Task: estimate the HSE result for the (010) surface of CdHg4S5 (space group Cm) (8.3 Å film).
Answer: calculated band gap 1.68 eV

Q: What does vdW-DF-C09 give for CsCl-type CsH(110) (space group Pm-3m, No. 221) (13.1 Å thick film)?
A: The ionization potential is 2.56 eV.

Q: What does vdW-DF-C09 give for YScIr(10-10) (space group P-62m, No. 189) (6.1 Å thick film)?
A: The density of states within about 0.2 eV of the Fermi level is 1.190 states/eV per atom.

Task: estimate the AM05 result for a substitutional Ba impurity at the La site in LaScGeO5 (space group C2/c, No. 15) (1 out of 4).
Answer: calculated widest gap near the Fermi level 3.588 eV and calculated gap between filled and empty levels 0.240 eV

Q: What does HISS give for TiPt3(100) (space group I4/mmm, No. 139) (5.8 Å thick film)?
A: The calculated band gap is 0.00 eV.

Q: What does DFT-LDA give for HT-TiPtGe(010) (3.9 Å thick film) (remark: doubtful: it includes the strain energy of another functional's geometry)?
A: The surface energy is 1.98 J/m².

Q: What does GGA-PBEsol give for the (10-10) surface of Hf2Co3Al (space group P63/mmc) (13.0 Å film)?
A: The density of states within about 0.2 eV of the Fermi level is 0.951 states/eV per atom.

Q: What does r²SCAN give for a substitutional Zr impurity at the Ta site (site 3 of 3) in Ta3TiVC5 (space group R3m, No. 160) (1 out of 12) (remark: doubtful: the cells may differ in a second way, such as a distortion that only some of them made, so their differences needn't come from the stated change)?
A: The substitution energy is -0.54 eV.